| formula | space group | case | theory | remark | result |
|---|---|---|---|---|---|
| clean Si(111) 2×2, adatom/rest-atom reconstructed | - | surface Si atom (bonded to H and 3 Si; 1.2 Å below the adsorbate-free surface's top heavy atom) beside reacted HF (split into F (on Si) and H (on Si)), coverage 0.65 per nm² | PBEsol ΔSCF on r2SCAN+rVV10 geometries | the real surface's full reconstruction is left out; other products may be lower | Si 2p3/2 BE (vs. E_vac of the adsorbate-free surface, one-point calibration to experiment) 104.24 eV; Si 2p3/2 CLS relative to the substrate component 0.02 eV |
| TiSi2 | Cmcm | C49 structure, axes a < c < b, in tension along [010], other stresses relaxed | RPBE | - | tensile stress (true) at 1% extension 1.54 GPa; tensile stress (true) at 2.5% extension 3.65 GPa; tensile stress (true) at 5% extension 6.84 GPa; tensile stress (true) at 7.5% extension 9.57 GPa; tensile stress (true) at 10% extension 12.1 GPa; tensile stress (true) at 12.5% extension 14.2 GPa |
| gaseous W(CO)(NH3) | - | name: ammine(carbonyl)tungsten | r2SCAN-D4//ωB97X-D3(BJ) | not checked against measurements; this method's vertical and adiabatic electronic energies are in an impossible order, so at least one is poor | adiabatic EA 0.91 eV |
| amorphous In-Zn oxide (In:Zn = 1:5) | - | O atom (neighbours Zn at 1.94 Å (which has 4 O), Zn at 1.94 Å (4 O), Zn at 2.10 Å (5 O), In at 2.23 Å (6 O)), defect-free, quenched sample 3, 1 eV broadening, energy scale calibrated to ZnO's measured peak | r2SCAN with a full core hole | such values missed their lab check; a learned potential made the glass | X-ray absorption onset E_onset at the O K edge (0.25 Mb criterion) 532.06 eV; centre of gravity of the oxygen K-edge X-ray absorption spectrum over 528–548 eV 538.50 eV; X-ray absorption peak energy Ep (O K edge, 1st of 3 peaks) 534.6 eV; position of the 2nd of 3 oxygen K-edge absorption peaks 537.7 eV; position of the 3rd of 3 oxygen K-edge X-ray absorption peaks 543.6 eV |
| alpha-quartz SiO2 | P3221 | Ga on Si's site next to Mg on Si's site, charge 0, spin 1/2, about C1 symmetry, nucleus: O with 1 O at 1.33 Å and 1 Mg at 2.13 Å, part of the defect and with the most spin | HSE | - | a_iso(¹⁷O) -51.5 MHz; ¹⁷O anisotropic hfi parameter (A∥ − a)/2 -114 MHz; electric quadrupole interaction constant eQV_zz/h of O-17 17.9 MHz; asymmetry parameter of the electric-field-gradient (EFG) tensor 0.65; integrated spin magnetization in the atom's Voronoi volume 0.662 electrons; site-projected net spin of s character (PAW sphere) 0.011 electrons |
| the aqueous cleavage of the Si-O bond of Si(CH3)2-O in the ring Si(CH3)2O(SiH2O)3 (a cluster model of a low-k organosilicate) by HF2⁻ | - | 3 further explicit waters, etchant at 1 mol/L, associative path | ωB97M-V/SMD//B3LYP-D4 | this method missed its lab check; in ωB97M-V/SMD it lies below a neighboring minimum, so is no barrier from that side | G_rel of transition state 2 (H transfer and Si–O bond rupture, 25 °C, zero at the isolated reactants) 65.5 kJ/mol |
| gallium monophosphide | - | Mg substitutional on Ga paired with a N substitutional on P, charge -1, C3v symmetry | PBEsol at r2SCAN's lattice | - | mean bond length d_N–Ga from the defect N to its 3 nearest Ga atoms (64-atom host supercell, 1×1×1 k-mesh) 2.008 Å; Mg-N bond distance at the defect in the 64-site cell with one k-point 2.112 Å |
| TiO2-terminated tetragonal SrTiO3 (001), originally clean, after adsorbing 2.5 HF per square nanometre | - | 1.21 nm² cell | r2SCAN+rVV10 | a rebuilt layer, which a real surface needn't reach | average Bader charge, before surface modification, on surface Sr atoms that receive 1 added F 1.62 e; final-state mean Bader charge of surface strontium bonded to 1 added F 1.63 e; initial mean bond distance to back-bonded O neighbours, intact bonds, for surface Sr that takes up 1 added F 2.691 Å; mean Sr–O back-bond length after modification, intact back bonds of surface Sr bonded to 1 added F 2.738 Å |